{"formula": "orthorhombic B1 F7 S1", "sg": "Pnma, orthorhombic", "xc": "r²SCAN + SOC", "energy separation of the spin-split valence bands [meV]": 0.00, "spin-splitting coefficient αVB [eV Å]": 0.00, "SOC-induced conduction-band spin splitting [meV]": 0.00, "conduction band spin splitting parameter αc [eV Å]": 0.00}
{"formula": "tetragonal Nb3 Rh1 Ta4", "sg": "P4/mmm, tetragonal", "xc": "r2SCAN meta-GGA", "partial DOS of Ta 5d states at EF per eV and Ta atom": 0.83, "partial DOS of Nb 4d states at EF per eV and Nb atom": 0.98, "partial DOS of Rh 4d states at EF per eV and Rh atom": 0.53}
{"formula": "tetragonal In2 Mg4 Y1", "sg": "P4_2/mnm, tetragonal", "xc": "r2SCAN meta-GGA", "average imaginary part of the interband relative permittivity (800–2500 nm)": 41}
{"formula": "monoclinic Ag2 Pu1 Rb2 Se4", "sg": "C2/m, monoclinic", "xc": "r²SCAN+rVV10", "electron mass parallel to the b-axis [mₑ]": 2.9, "electron effective mass along [100] [mₑ]": 9.9}
{"formula": "orthorhombic Ni1 Pt1 Ru1 U1", "sg": "Pmmm, orthorhombic", "xc": "r2SCAN meta-GGA", "uranium 6d occupation number per atom": 3.2, "EF-referenced center of mass of the occupied U 6d partial DOS [eV]": -3.78, "uranium 5f occupation number per atom": 2.8, "EF-referenced center of mass of the occupied U 5f partial DOS [eV]": -1.84, "nickel 3d occupation number per atom": 8.8, "EF-referenced center of mass of the occupied Ni 3d partial DOS [eV]": -1.88}
{"formula": "hexagonal Cu2 Ni3 Sc1", "sg": "P6/mmm, hexagonal", "xc": "r2SCAN meta-GGA", "EFG Vzz (Sc) [×10²¹ V/m²]": 2.82, "EFG asymmetry parameter η at the Sc site": 0.00, "magnitude of the Sc quadrupole coupling constant [MHz]": 15.0, "Sc NQR frequency ν_NQR (highest line) [MHz]": 3.22, "EFG Vzz (Ni) [×10²¹ V/m²]": 3.69, "EFG asymmetry parameter η at the Ni site": 0.33}
{"formula": "monoclinic ordered Na0.2Li0.8Cl", "sg": "C2/m, monoclinic", "xc": "r²SCAN + SOC", "spin-orbit split-off energy [eV]": 0.13, "energy separation of the spin-split valence bands [meV]": 0.00, "spin-splitting coefficient αVB [eV Å]": 0.00, "SOC-induced conduction-band spin splitting [meV]": 0.00, "conduction band spin splitting parameter αc [eV Å]": 0.00}
{"formula": "La3PdZn", "sg": "C2/m", "xc": "r2SCAN meta-GGA", "mean net atomic charge of La from Bader analysis [e]": 0.97, "mean net atomic charge of Pd from Bader analysis [e]": -1.65, "mean net atomic charge of Zn from Bader analysis [e]": -1.26}
{"formula": "rhombohedral Cu1 H1 O4 P1", "sg": "R-3, rhombohedral", "xc": "r2SCAN meta-GGA", "elastic stiffness C15 [GPa]": 5.7}
{"formula": "monoclinic Fe1 P1 V1", "sg": "P2_1/m, monoclinic", "xc": "r2SCAN meta-GGA", "largest sphere-integrated spin magnetic moment [μ_B]": 1.69}
{"formula": "orthorhombic Ir2 Mg2 Ru1 Y3 Zn1", "sg": "Amm2, orthorhombic", "xc": "r2SCAN meta-GGA", "mean net atomic charge of Y from Bader analysis [e]": 1.63, "mean net atomic charge of Mg from Bader analysis [e]": 1.46, "mean net atomic charge of Ru from Bader analysis [e]": -2.60, "mean net atomic charge of Ir from Bader analysis [e]": -2.51, "mean net atomic charge of Zn from Bader analysis [e]": -0.19}
{"formula": "orthorhombic H2 Li1 Mn1 O8 P2", "sg": "P2_12_12, orthorhombic", "xc": "r²SCAN+U", "Curie temperature [K]": 47, "T_MFA [K]": 64, "Curie-Weiss temperature θCW [K]": 64, "magnon bandwidth [meV]": 19, "spin-wave stiffness constant D [meV Å²]": 39, "exchange stiffness coefficient [pJ/m]": 0.45}